AgSrZn (P-62m) was studied in r2SCAN+SOC, where its near-Fermi-level density of states (DOS, window half-width ≈ 0.2 eV) equals 0.650 states/eV per atom.